Calculated properties

PBEsol gives the (11-20) face of Co2NiGe2 in P-6m2 (3.9 Å film) (remark: not the ground state) a net spin moment of 0.4 Bohr magnetons per atom.
PBEsol gives chalcopyrite ZnSiP2 a volume per atom of 19 Å3/atom.
PBEsol predicts that Cu2Bi2HfO4Se2 in I4/mmm has a volume per atom of 15 Å3/atom.
LDA gives the (100) face of SnSr2Sb2 in P4/mbm (12.3 Å film) (remark: doubtful) a work function Φ of 3.2 eV.